{"compound": "hafnium tin molybdenum oxide Hf12Sn3MoO32", "space_group": "#5", "method": "r2SCAN", "shear elastic modulus [GPa]": 82, "Young's modulus E [GPa]": 217}
{"compound": "rock-salt PbSe", "method": "HSE06", "calculated minimum direct energy gap [eV]": 0.79, "calculated Eg (with SOC) [eV]": 0.22, "experiment": "smallest direct gap 0.29 eV (rocksalt, 300 K), band gap 0.27 eV (approximate)"}
{"compound": "Ni6SiAs", "space_group": "#123", "method": "r2SCAN", "mean atomic volume [Å^3/atom]": 10.8}
{"compound": "SrH(OH)", "space_group": "#11", "method": "HSE06", "formation energy from the elements [eV per atom]": -1.39}
{"compound": "Mn-Ni-Ga compound Mn4Ni15Ga", "space_group": "#123", "system": "(101) surface plane", "method": "r2SCAN", "surface formation energy [J/m^2]": 2.55}
{"compound": "VCr2C", "space_group": "Cmcm", "system": "(023) surface, no spin", "method": "r2SCAN", "surface formation energy [J/m^2]": 3.32}
{"compound": "olivine-type Mg2SiS4", "space_group": "Pnma", "method": "derived from HSE06, and from the study of self-trapping (r2SCAN+rVV10, with the carrier's self-interaction removed), with any spin-orbit correction", "calculated conduction band minimum relative to the small hole polaron level, with any spin-orbit correction to Eg [eV]": 3.29}
{"compound": "terbium titanium phosphide TbTiP", "space_group": "#129", "method": "r2SCAN", "bulk modulus B0 [GPa]": 107}
{"compound": "Ruddlesden-Popper Sr3Cr2O7", "method": "HSE06", "formation energy from the elements [eV per atom]": -2.52}
{"compound": "niobium rhodium phosphide NbRhP", "space_group": "#62", "system": "(012) surface plane", "method": "r2SCAN", "work function φ [eV]": 4.31}
{"compound": "Sr2ZnSi2O7", "space_group": "P-421m", "method": "r2SCAN+rVV10", "elongation of the equilibrium crystal shape": 1, "flatness of the crystal's equilibrium form": 1.29, "relative area of the most exposed facet family in the Wulff construction [%]": 41, "area-weighted mean surface energy from the Wulff construction [J/m^2]": 1.25, "ΔEf (5 nm particle) [eV per atom]": -2.929, "particle sphericity from the Wulff construction": 0.95}
{"compound": "AgZnGaSe3", "space_group": "I-42d", "system": "(110) surface, slab: large", "method": "the study of adsorption in HSE06+D4 (starting from r2SCAN's structures)", "adsorption energy E_ads of CO calculated using HSE06 with the D4 dispersion correction [eV]": -0.40}